Computed values

SCAN gives hcp palladium (space group P63/mmc) (hexagonal close-packed starting structure) a density of states within about 0.2 eV of the Fermi level of 2.174 states/eV per atom, a mean Fermi velocity of 2.633 10⁵ m/s and an energy relative to the fcc structure of 35.39 meV/atom.
PBEsol gives CuAu-ordered InGaSb2 (space group P-4m2) (under uniaxial strain of -2.4% in the [100] direction) a calculated band gap of 0.00 eV. In experiments on unstrained Ga0.5In0.5Sb (alloy, F-43m), the band gap is 0.34 eV.
LDA predicts that a sheet of SnGeSeTe (+3% uniaxial strain along a shortest lattice vector) (remark: doubtful) has an electron affinity of 4.34 eV.
PBE predicts that cubic Mg3CuO4 (space group Pm-3m) has a density of states within about 0.2 eV of the Fermi level of 0.173 states/eV per atom.